Computed values

Crystal; Space group; Functional; Magnetization M [μB per atom]
Ag2BaGeS4; I-42m, tetragonal; PBE; 0.00